DFT results

1. palladium platinum germanide (Pd3PtGe4) in Pm, #6: HSE06 near-Fermi-level density of states (DOS, window half-width ≈ 0.2 eV) 0.242 states/eV per atom
2. Zn-Sc-Zr compound ZnSc2Zr in P4/mmm, #123: r2SCAN near-Fermi-level density of states (DOS, window half-width ≈ 0.2 eV) 0.984 states/eV per atom, average vF 2.381 10⁵ m/s, Drude ħω_p (rms average over x, y and z) 3.298 eV, basal-plane Drude plasma energy ħω_p 3.626 eV, free-carrier plasma energy in the c direction 2.517 eV, ρ × λ (directional average) 13.80 10⁻¹⁶ Ω m²
3. GaAl4SbAs4 in Imm2, at 6 GPa: GFN1-xTB (tight binding) min. optical phonon freq. at Γ (imag. as negative) -42.91 cm-1
4. SrCaZr2O6 in Pmc21: PBEsol (remark: without LO-TO splitting) ω_max(Γ) 768 cm-1
5. iridium germanide (IrGe) in P2_13, #198: r2SCAN min. optical phonon freq. at Γ (imag. as negative) 89.08 cm-1
6. lanthanum nickel ruthenium germanide (LaNiRuGe2) in I-4m2, #119: MACE-MPA-0 (machine-learned potential) min. optical phonon freq. at Γ (imag. as negative) 78.22 cm-1
7. Al2Cu in C2/c: PBEsol electron-phonon resistivity at 300 K 6 micro-ohm cm; vs experiment: Al2Cu (I4/mcm): resistivity 6 μΩ cm
8. cesium gold arsenide (Cs2AuAs) in Cmcm, #63: r2SCAN electron effective mass 0.42 m_0
9. GaAl6P4As3 in R3m, #160, -1% biaxial strain in the (11-20) plane: rev-vdW-DF2 calculated band gap 1.3 eV
10. In2AlGaN3As in Pm, #6: HSE12s calculated band gap 0.0 eV
11. Hg2Zn4S3Se3 in P3m1, #156: sX-LDA calculated band gap 1.3 eV
12. Pt-Ni-Cu-Al compound PtNiCu2Al4 in Pmmm, #47: PBEsol electron-phonon resistivity at 300 K 10 micro-ohm cm